Simulation summary

We ran PW6B95-D3(BJ)//ωB97X-D3(BJ) on the product complex of the vapor-phase ligand redistribution WHCl5 + AlH3 → WH2Cl4 + AlH2Cl (singlet state) (remark: not checked against measurements) and found that its ΔH(298 K) relative to separated reactants is -214.8 kJ/mol.

When the pre-reaction complex of the gas-phase ligand exchange WO(CH3)Cl3 + Al(CH3)3 → WO(CH3)2Cl2 + Al(CH3)2Cl (singlet state) is calculated with ωB97M-V//ωB97X-D3(BJ) (ωB97X-V for some structures) (remark: not checked against measurements), the ΔH(298 K) relative to separated reactants is -38.9 kJ/mol.

When the product complex of the gas-phase protolysis Rh(CH2CHCHCH2)Cp + HCl → Rh(CH2CHCHCH2)Cl + CpH (singlet state) is calculated with PW6B95-D3(BJ)//ωB97X-D3(BJ) (remark: not checked against measurements), the ΔH(298 K) relative to separated reactants is -1.6 kJ/mol.

We ran PW6B95-D3(BJ)//ωB97X-D3(BJ) on the reactant complex of the gas-phase oxygen transfer NiCl2 + N2O → NiOCl2 + N2 (triplet) (remark: not checked against measurements) and found that its ΔH(298 K) relative to separated reactants is -24.5 kJ/mol.

We ran PBE0-D3(BJ)//ωB97X-D3(BJ) (ωB97X-V for some structures) on the reactant complex of the gas-phase ligand exchange WHCl4 + BH3 → WH2Cl3 + BH2Cl (doublet) (remark: not checked against measurements; strong spin-orbit coupling is left out) and found that its ΔH(298 K) relative to separated reactants is -120.7 kJ/mol.

We ran PBE0-D3(BJ)//ωB97X-D3(BJ) on the pre-reaction complex of the gas-phase protolysis Ta(NH2)3Br2 + NH3 → Ta(NH2)4Br + HBr (singlet state) (remark: not checked against measurements) and found that its ΔH(298 K) relative to separated reactants is -84.6 kJ/mol.

When the reactant complex of the gas-phase oxidative addition Rh(EtCp)(CO) + SiH2Cl2 → Rh(SiH2Cl)(EtCp)Cl(CO) (singlet state) is calculated with PW6B95-D3(BJ)//ωB97X-D3(BJ) (remark: not checked against measurements), the ΔH(298 K) relative to separated reactants is -70.7 kJ/mol.

We ran PBE0-D3(BJ)//ωB97X-D3(BJ) on an intermediate in the gas-phase formation of Ru(CH2CHCH2)2(NH2)2 from Ru(CH2CHCH2)2 and N2H4 via oxidative addition (singlet state, old and new bonds both present) (remark: not checked against measurements) and found that its ΔH(298 K) relative to separated reactants is -90.5 kJ/mol.

When the reactant complex of the gas-phase abstraction Cu(hfac)(vtms) + OH → Cu(Si(CH2)(CH3)2(CHCH2))(hfac) + H2O (doublet; hfac: hexafluoroacetylacetonate, vtms: vinyltrimethylsilane, SiC5H12) is calculated with PBE0-D3(BJ)//ωB97X-D3(BJ) (remark: not checked against measurements), the ΔH(298 K) relative to separated reactants is -136.0 kJ/mol.

When the product complex of the gas-phase abstraction Ni(tmeda)Cl2 + OH → Ni(CH3N(CH2)CH2CH2N(CH3)CH3)Cl2 + H2O (doublet; tmeda: tetramethylethylenediamine) is calculated with PBE0-D3(BJ)//ωB97X-D3(BJ) (remark: not checked against measurements; spin-contaminated), the ΔH(298 K) relative to separated reactants is -171.4 kJ/mol.

We ran PW6B95-D3(BJ)//ωB97X-D3(BJ) on the product complex of the gas-phase abstraction Ru(CH2CHCH2)2(cod) + CH3 → Ru(cyclo[CH2CH2CHCHCH2CHCHCH])(CH2CHCH2)2 + CH4 (doublet; cod: 1,5-cyclooctadiene) (remark: not checked against measurements) and found that its ΔH(298 K) relative to separated reactants is -70.9 kJ/mol.

We ran ωB97M-V//ωB97X-D3(BJ) on the product complex of the gas-phase protolysis Rh(CH3O)2F4 + CH3OH → Rh(CH3O)3F3 + HF (quartet) (remark: not checked against measurements) and found that its ΔH(298 K) relative to separated reactants is -97.1 kJ/mol.

We ran r2SCAN-D4//ωB97X-D3(BJ) on the reactant complex of the gas-phase protolysis Sc(N(CH3)2)3 + HI → Sc(N(CH3)2)2I + HN(CH3)2 (singlet state) (remark: not checked against measurements) and found that its ΔH(298 K) relative to separated reactants is -43.7 kJ/mol.

When the reactant complex of the gas-phase oxidative addition CoCl2 + N2H4 → Co(NH2)2Cl2 (quartet) is calculated with r2SCAN-D4//ωB97X-D3(BJ) (remark: not checked against measurements), the ΔH(298 K) relative to separated reactants is -125.0 kJ/mol.

We ran PBE0-D3(BJ)//ωB97X-D3(BJ) on the pre-reaction complex of the gas-phase protolysis In(CH3O)2F + CH3OH → In(CH3O)3 + HF (singlet state) (remark: not checked against measurements) and found that its ΔH(298 K) relative to separated reactants is -78.4 kJ/mol.

We ran r2SCAN-D4//ωB97X-D3(BJ) on the product complex of the vapor-phase ligand redistribution GaH(C2H5)2 + BH3 → GaH2(C2H5) + BH2CH2CH3 (singlet state) (remark: not checked against measurements) and found that its ΔH(298 K) relative to separated reactants is -164.1 kJ/mol.